{"compound": "Ni(111) substrate with a pseudomorphic Os coating", "method": "rev-vdW-DF2", "remark": "the same calculation in r2SCAN+rVV10 missed its lab check on wetting", "energy per atom to add monolayer 1 from the unstrained bulk metal (negative if it wets) [eV]": 1.00, "change in surface energy from the first monolayer, against the bulk metal [J/m²]": 3.02, "binding energy per atom of the first monolayer against free atoms (positive if bound) [eV]": 7.71, "energy per atom to bury the first monolayer under the substrate's top layer [eV]": 0.01}
{"compound": "pseudomorphic Co on clean TiN(100)", "method": "r²SCAN+rVV10", "remark": "this method missed its lab check on wetting; the reference is hcp Co, though this method puts fcc lower", "energy per atom to add monolayer 1 from the unstrained bulk metal (negative if it wets) [eV]": 1.36, "energy per atom to add monolayer 2 from the unstrained bulk metal [eV]": -0.43, "energy per atom to add monolayer 3 from the unstrained bulk metal [eV]": 0.11, "change in surface energy from the first monolayer, against the bulk metal [J/m²]": 2.44}
{"compound": "Zr(0001) substrate with a pseudomorphic Pb coating", "method": "DFT (PBEsol)", "remark": "the same calculation in r2SCAN+rVV10 missed its lab check on wetting", "energy per atom to add monolayer 1 from the unstrained bulk metal (negative if it wets) [eV]": -0.77, "energy per atom to add monolayer 2 from the unstrained bulk metal [eV]": 0.25, "change in surface energy from the first monolayer, against the bulk metal [J/m²]": -1.41, "energy per atom to bury the first monolayer under the substrate's top layer [eV]": 0.69}
{"compound": "pseudomorphic Nb on bare TaC(100)", "method": "DFT (PBEsol)", "remark": "the same calculation in r2SCAN+rVV10 missed its lab check on wetting", "energy per atom to add monolayer 1 from the unstrained bulk metal (negative if it wets) [eV]": 0.52, "change in surface energy from the first monolayer, against the bulk metal [J/m²]": 0.83}
{"compound": "Ag(111) substrate with a pseudomorphic Cu coating", "method": "DFT (PBEsol)", "remark": "the same calculation in r2SCAN+rVV10 missed its lab check on wetting", "energy per atom to add monolayer 1 from the unstrained bulk metal (negative if it wets) [eV]": 0.54, "energy per atom to add monolayer 2 from the unstrained bulk metal [eV]": 0.21, "energy per atom to add monolayer 3 from the unstrained bulk metal [eV]": 0.21, "change in surface energy from the first monolayer, against the bulk metal [J/m²]": 1.22, "binding energy per atom of the first monolayer against free atoms (positive if bound) [eV]": 3.54, "energy per atom to bury the first monolayer under the substrate's top layer [eV]": -0.27}
{"compound": "Pd(100) substrate with a pseudomorphic Cu coating", "method": "rev-vdW-DF2", "remark": "the same calculation in r2SCAN+rVV10 missed its lab check on wetting", "energy per atom to add monolayer 1 from the unstrained bulk metal (negative if it wets) [eV]": -0.19, "energy per atom to add monolayer 2 from the unstrained bulk metal [eV]": -0.01, "change in surface energy from the first monolayer, against the bulk metal [J/m²]": -0.39, "binding energy per atom of the first monolayer against free atoms (positive if bound) [eV]": 3.79, "energy per atom to bury the first monolayer under the substrate's top layer [eV]": -0.06}
{"compound": "Ag(111) substrate with a pseudomorphic W coating", "method": "rev-vdW-DF2", "remark": "the same calculation in r2SCAN+rVV10 missed its lab check on wetting", "energy per atom to add monolayer 1 from the unstrained bulk metal (negative if it wets) [eV]": 2.10, "energy per atom to add monolayer 2 from the unstrained bulk metal [eV]": -0.12, "energy per atom to add monolayer 3 from the unstrained bulk metal [eV]": 0.45, "change in surface energy from the first monolayer, against the bulk metal [J/m²]": 4.60, "binding energy per atom of the first monolayer against free atoms (positive if bound) [eV]": 6.63, "energy per atom to bury the first monolayer under the substrate's top layer [eV]": -0.52}
{"compound": "pseudomorphic Os on clean TaC(100)", "method": "RPBE", "remark": "the same calculation in r2SCAN+rVV10 missed its lab check on wetting", "energy per atom to add monolayer 1 from the unstrained bulk metal (negative if it wets) [eV]": 1.70, "energy per atom to add monolayer 2 from the unstrained bulk metal [eV]": 0.41, "energy per atom to add monolayer 3 from the unstrained bulk metal [eV]": 0.72, "change in surface energy from the first monolayer, against the bulk metal [J/m²]": 2.75, "binding energy per atom of the first monolayer against free atoms (positive if bound) [eV]": 5.89}
{"compound": "pseudomorphic Al on Pd(110)", "method": "RPBE", "remark": "the same calculation in r2SCAN+rVV10 missed its lab check on wetting; the program warned about an electronic state; the slab's magnetism may be an artefact", "energy per atom to add monolayer 1 from the unstrained bulk metal (negative if it wets) [eV]": -1.87, "energy per atom to add monolayer 2 from the unstrained bulk metal [eV]": 0.09, "energy per atom to add monolayer 3 from the unstrained bulk metal [eV]": -0.23, "change in surface energy from the first monolayer, against the bulk metal [J/m²]": -2.68, "binding energy per atom of the first monolayer against free atoms (positive if bound) [eV]": 5.03, "energy per atom to bury the first monolayer under the substrate's top layer [eV]": -0.29}
{"compound": "coherently strained Hf film on a WS2 monolayer", "method": "rev-vdW-DF2", "remark": "the same calculation in r2SCAN+rVV10 missed its lab check on wetting", "energy per atom to add monolayer 1 from the unstrained bulk metal (negative if it wets) [eV]": 1.23, "energy per atom to add monolayer 2 from the unstrained bulk metal [eV]": -0.27, "energy per atom to add monolayer 3 from the unstrained bulk metal [eV]": 0.03, "change in surface energy from the first monolayer, against the bulk metal [J/m²]": 2.26, "binding energy per atom of the first monolayer against free atoms (positive if bound) [eV]": 5.25}
{"compound": "pseudomorphic W on clean TiC(100)", "method": "r²SCAN+rVV10", "remark": "this method missed its lab check on wetting", "energy per atom to add monolayer 1 from the unstrained bulk metal (negative if it wets) [eV]": 1.80, "energy per atom to add monolayer 2 from the unstrained bulk metal [eV]": 0.01, "energy per atom to add monolayer 3 from the unstrained bulk metal [eV]": 0.47, "change in surface energy from the first monolayer, against the bulk metal [J/m²]": 3.09, "binding energy per atom of the first monolayer against free atoms (positive if bound) [eV]": 6.55}
{"compound": "W(110) substrate with a pseudomorphic Al coating", "method": "r²SCAN+rVV10", "remark": "this method missed its lab check on wetting", "energy per atom to add monolayer 1 from the unstrained bulk metal (negative if it wets) [eV]": -0.94, "energy per atom to add monolayer 2 from the unstrained bulk metal [eV]": -0.19, "energy per atom to add monolayer 3 from the unstrained bulk metal [eV]": 0.06, "change in surface energy from the first monolayer, against the bulk metal [J/m²]": -2.14, "binding energy per atom of the first monolayer against free atoms (positive if bound) [eV]": 4.68, "energy per atom to bury the first monolayer under the substrate's top layer [eV]": 1.13}
{"compound": "pseudomorphically strained Cu thin film on an adsorbate-free Ta-terminated θ-TaN(0001) substrate", "method": "r²SCAN+rVV10", "remark": "this method missed its lab check on wetting; the slab's magnetism may be an artefact", "energy per atom to add monolayer 1 from the unstrained bulk metal (negative if it wets) [eV]": -0.28, "energy per atom to add monolayer 2 from the unstrained bulk metal [eV]": 0.12, "energy per atom to add monolayer 3 from the unstrained bulk metal [eV]": 0.37, "change in surface energy from the first monolayer, against the bulk metal [J/m²]": -0.61, "binding energy per atom of the first monolayer against free atoms (positive if bound) [eV]": 4.42}
{"compound": "Cu(111) substrate with a pseudomorphic Rh coating", "method": "DFT (PBEsol)", "remark": "the same calculation in r2SCAN+rVV10 missed its lab check on wetting", "energy per atom to add monolayer 1 from the unstrained bulk metal (negative if it wets) [eV]": 0.40, "energy per atom to add monolayer 2 from the unstrained bulk metal [eV]": 0.29, "energy per atom to add monolayer 3 from the unstrained bulk metal [eV]": 0.27, "change in surface energy from the first monolayer, against the bulk metal [J/m²]": 1.16, "binding energy per atom of the first monolayer against free atoms (positive if bound) [eV]": 6.28, "energy per atom to bury the first monolayer under the substrate's top layer [eV]": -0.05}
{"compound": "pseudomorphic V on Re(0001)", "method": "r²SCAN+rVV10", "remark": "this method missed its lab check on wetting", "energy per atom to add monolayer 1 from the unstrained bulk metal (negative if it wets) [eV]": 0.03, "energy per atom to add monolayer 2 from the unstrained bulk metal [eV]": -0.11, "energy per atom to add monolayer 3 from the unstrained bulk metal [eV]": 0.07, "change in surface energy from the first monolayer, against the bulk metal [J/m²]": 0.06, "binding energy per atom of the first monolayer against free atoms (positive if bound) [eV]": 4.89, "energy per atom to bury the first monolayer under the substrate's top layer [eV]": -0.17}
{"compound": "Pt(110) substrate with a pseudomorphic Co coating", "method": "RPBE", "remark": "the same calculation in r2SCAN+rVV10 missed its lab check on wetting", "energy per atom to add monolayer 1 from the unstrained bulk metal (negative if it wets) [eV]": -0.09, "change in surface energy from the first monolayer, against the bulk metal [J/m²]": -0.13, "binding energy per atom of the first monolayer against free atoms (positive if bound) [eV]": 4.44, "energy per atom to bury the first monolayer under the substrate's top layer [eV]": 0.01}
{"compound": "pseudomorphic Ti on Al(110)", "method": "r²SCAN+rVV10", "remark": "this method missed its lab check on wetting", "energy per atom to add monolayer 1 from the unstrained bulk metal (negative if it wets) [eV]": 0.33, "energy per atom to add monolayer 2 from the unstrained bulk metal [eV]": -0.09, "energy per atom to add monolayer 3 from the unstrained bulk metal [eV]": 0.08, "change in surface energy from the first monolayer, against the bulk metal [J/m²]": 0.48, "binding energy per atom of the first monolayer against free atoms (positive if bound) [eV]": 4.54, "energy per atom to bury the first monolayer under the substrate's top layer [eV]": -1.10}
{"compound": "Ag(111) substrate with a pseudomorphic Os coating", "method": "rev-vdW-DF2", "remark": "the same calculation in r2SCAN+rVV10 missed its lab check on wetting", "energy per atom to add monolayer 1 from the unstrained bulk metal (negative if it wets) [eV]": 2.31, "energy per atom to add monolayer 2 from the unstrained bulk metal [eV]": -0.31, "energy per atom to add monolayer 3 from the unstrained bulk metal [eV]": 0.15, "change in surface energy from the first monolayer, against the bulk metal [J/m²]": 5.07, "binding energy per atom of the first monolayer against free atoms (positive if bound) [eV]": 6.40, "energy per atom to bury the first monolayer under the substrate's top layer [eV]": -0.44}
{"compound": "epitaxial Ni film lattice-matched in plane to bare cubic TaN(100)", "method": "RPBE", "remark": "the same calculation in r2SCAN+rVV10 missed its lab check on wetting; depends on the slab's thickness, as the crystal is unstable; includes a change of the substrate itself; a soft, vacancy-free slab, unlike the real crystal; the slab's layers can slide, which moves energies by 0.2 eV", "energy per atom to add monolayer 1 from the unstrained bulk metal (negative if it wets) [eV]": 0.55, "energy per atom to add monolayer 2 from the unstrained bulk metal [eV]": -0.12, "change in surface energy from the first monolayer, against the bulk metal [J/m²]": 0.92, "binding energy per atom of the first monolayer against free atoms (positive if bound) [eV]": 3.58}
{"compound": "Mg(0001) substrate with a pseudomorphic Os coating", "method": "rev-vdW-DF2", "remark": "the same calculation in r2SCAN+rVV10 missed its lab check on wetting", "energy per atom to add monolayer 1 from the unstrained bulk metal (negative if it wets) [eV]": 2.86, "energy per atom to add monolayer 2 from the unstrained bulk metal [eV]": 0.74, "energy per atom to add monolayer 3 from the unstrained bulk metal [eV]": 0.76, "change in surface energy from the first monolayer, against the bulk metal [J/m²]": 5.20, "binding energy per atom of the first monolayer against free atoms (positive if bound) [eV]": 5.85, "energy per atom to bury the first monolayer under the substrate's top layer [eV]": -1.47}
{"compound": "Ag(100) substrate with a pseudomorphic Rh coating", "method": "rev-vdW-DF2", "remark": "the same calculation in r2SCAN+rVV10 missed its lab check on wetting", "energy per atom to add monolayer 1 from the unstrained bulk metal (negative if it wets) [eV]": 1.38, "energy per atom to add monolayer 2 from the unstrained bulk metal [eV]": -0.12, "energy per atom to add monolayer 3 from the unstrained bulk metal [eV]": 0.15, "change in surface energy from the first monolayer, against the bulk metal [J/m²]": 2.63, "binding energy per atom of the first monolayer against free atoms (positive if bound) [eV]": 4.73, "energy per atom to bury the first monolayer under the substrate's top layer [eV]": -0.62}
{"compound": "pseudomorphic Rh on monolayer WS2", "method": "rev-vdW-DF2", "remark": "the same calculation in r2SCAN+rVV10 missed its lab check on wetting", "energy per atom to add monolayer 1 from the unstrained bulk metal (negative if it wets) [eV]": 2.02, "energy per atom to add monolayer 2 from the unstrained bulk metal [eV]": 0.79, "energy per atom to add monolayer 3 from the unstrained bulk metal [eV]": 0.52, "change in surface energy from the first monolayer, against the bulk metal [J/m²]": 3.70, "binding energy per atom of the first monolayer against free atoms (positive if bound) [eV]": 4.09}
{"compound": "Au(111) substrate with a pseudomorphic Ag coating", "method": "rev-vdW-DF2", "remark": "the same calculation in r2SCAN+rVV10 missed its lab check on wetting", "energy per atom to add monolayer 1 from the unstrained bulk metal (negative if it wets) [eV]": -0.03, "energy per atom to add monolayer 2 from the unstrained bulk metal [eV]": -0.02, "energy per atom to add monolayer 3 from the unstrained bulk metal [eV]": 0.01, "change in surface energy from the first monolayer, against the bulk metal [J/m²]": -0.07, "binding energy per atom of the first monolayer against free atoms (positive if bound) [eV]": 2.80, "energy per atom to bury the first monolayer under the substrate's top layer [eV]": -0.12}
{"compound": "Fe(100) substrate with a pseudomorphic Ta coating", "method": "rev-vdW-DF2", "remark": "the same calculation in r2SCAN+rVV10 missed its lab check on wetting", "energy per atom to add monolayer 1 from the unstrained bulk metal (negative if it wets) [eV]": 0.02, "energy per atom to add monolayer 2 from the unstrained bulk metal [eV]": 0.08, "energy per atom to add monolayer 3 from the unstrained bulk metal [eV]": 0.18, "change in surface energy from the first monolayer, against the bulk metal [J/m²]": 0.03, "binding energy per atom of the first monolayer against free atoms (positive if bound) [eV]": 8.24, "energy per atom to bury the first monolayer under the substrate's top layer [eV]": 0.03}